When As2Te3 (arsenic telluride) (C2/m, monoclinic) is calculated with PBE+D3(BJ), the mean radius of the first coordination shell around the tellurium site is 2.880 Å.
We ran r2SCAN+rVV10 on PbCdTe2 (Cm, monoclinic) and found that its mean radius of the first coordination shell around the tellurium site is 3.069 Å.
We ran GGA-PBEsol on PbPTe3 (P21/c, monoclinic) and found that its mean radius of the first coordination shell around the tellurium site is 2.493 Å.